Simulation summary

| Compound | Symmetry | Case | Functional | Remark | Result |
|---|---|---|---|---|---|
| Hg5S2Te3 | I-4m2 | - | LDA | - | energy of formation -0.17 eV/atom |
| C3HfNV2Zr | P2/m | - | HSE06 | - | volume 10.4 Å³/atom |
| Cs2SeO3 | P-3m1 | - | SevenNet-l3i5 (machine-learned potential) | - | elastic constant C44 5.58 GPa; highest zone-centre vibration of the computed cell 790.4 cm⁻¹; Poisson's ratio (Hill average) 0.352; longitudinal speed of sound in a polycrystal 2.662 km/s; transverse speed of sound in a polycrystal 1.273 km/s; elastic Debye temperature 143.9 K |
| PdYZn | P31m | Sc incorporated on the Y sublattice (Sc_Y), on 1 of 9 sublattice sites | r2SCAN | - | substitution energy 0.24 eV |
| Ag3Sn | - | slab cut parallel to the (100) plane, ~9 Å thick ({11-20} of the parent hexagonal lattice), outermost Ag replaced by Cu | HSE06 | - | work function 4.33 eV |
| (11-20)-oriented dichromium carbide surface | R-3m | 4.1 Å thick layer | r2SCAN | - | density of states within about 0.2 eV of the Fermi level 1.181 states/eV per atom |
| As3Bi2La8SbTe2 | P-1 | - | PET-OMat-S (machine-learned potential) | - | volume 33.3 Å³/atom |
| MgCdZnS3 | Cm | neutral S vacancy (next to 2 Cd, 1 Mg and 1 Zn), 36-atom cell, from the pure elements | PET-OMat-S (machine-learned potential) | - | defect formation energy 2.83 eV |
| B2 PtAl | Pm-3m | - | LAK | - | volume 14.6 Å³/atom |
| Rb2ZnAsH | P21/m | - | PET-OMat-S (machine-learned potential) | - | energy of formation -0.35 eV/atom |
| C4Ge3Si | Cm | neutral missing C atom (v_C) (site 4 of 4), 32 atoms per supercell | AM05 | - | computed gap between filled and empty levels 0.128 eV |
| Al2RhRu | Fm-3m | neutral missing Rh atom (v_Rh), 32 atoms per supercell | r2SCAN-L | - | density of states within about 0.4 eV of the Fermi level 0.374 states/eV per atom |
| caesium chromium triiodide | Pbcn | Cl incorporated on the I sublattice (Cl_I) (site 1 of 2), on 1 of 24 sublattice sites | BLYP | doubtful: it includes the strain energy of another functional's geometry | substitution energy -0.96 eV |
| rhabdophane-type lanthanum(III) phosphate | - | Si incorporated on the P sublattice (Si_P), on 1 of 6 sublattice sites | r2SCAN | - | net spin moment of the cell 1 μB; largest spin moment on one atom 0.182 μB |
| Co5IrNi | I4mm | - | r2SCAN | - | density of states within about 0.2 eV of the Fermi level 0.868 states/eV per atom; spin polarisation near the Fermi level -51.36 %; largest spin moment on one atom 2.002 μB |
| Zr2TaFe | - | (110) film, about 9 Å thick, with Mn for the outermost Fe | HSEsol | - | work function 4.16 eV |